Crystal	System	Method	Remark	Overall ESR hyperfine broadening from In, Ga and H nuclei (standard deviation σ) [mT]	Standard deviation of the full EPR spectrum due to In, Ga and H hyperfine splittings excluding the largest-contributing nucleus [mT]	Normalized participation ratio of the spin density (~170-atom cell)
amorphous InGaZnO₄	O vacancy holding two H (charge +1; as two H on metals; the missing O was bonded to 1 Ga and 2 Zn; nearest metals Zn at 1.7 Å, Zn at 2.6 Å, Ga at 3.5 Å, Zn at 3.5 Å and Zn at 3.5 Å)	LAK on r2SCAN geometries	not checked against measurements; a learned potential made the glass; this form is never the stable one in HSE06	15.5	8.7	0.038